Simulation summary

## Ag1 Pd8 Te2 (C2/m)
r2SCAN-L results
electronic density of states near the Fermi level (within about 0.4 eV): 0.525 states/eV per atom

## MnTa2F12 (P-1)
hybrid DFT (HSE06) results
largest atomic spin magnetic moment: 4.459 μ_B

## Cu2 Rh3 Y1 (P6/mmm)
DFT (PBEsol) results
electronic density of states near the Fermi level (within about 0.4 eV): 0.914 states/eV per atom

## Nb2 Pd1 Te6 (C2/m), 2D form, 2L
r2SCAN+D3(BJ) results
vacuum work function: 4.82 eV

## Sn2Te5 (C2/m), (010) surface, 8.6 Å film
DFT (r2SCAN) results
avg. NN distance r$_{NN}$: 2.818 angstrom
geometric slab thickness excluding atomic radii: 6.629 angstrom
closest atom–atom distance: 2.767 angstrom

## Co3 W1, (100) thin film, t$_{film}$ ≈ 8 Å, surface ∥ parent {0001}_hex, Ir replacing the outermost Co
hybrid DFT (HSE06) results
electronic density of states near the Fermi level (within about 0.2 eV): 0.383 states/eV per atom
degree of spin polarisation around E$_F$: -15.89 %
largest atomic spin magnetic moment: 1.839 μ_B

## Al2 Ca1 Ga1 (Pnma), (0 0 1) surface plane, 11.3 Å thick
TM results
vacuum work function: 3.75 eV

## Ac1 Na1 Pb2 S3 Se1 (Imm2)
DFT (PBEsol) results
atomic volume: 26.7 Å³/atom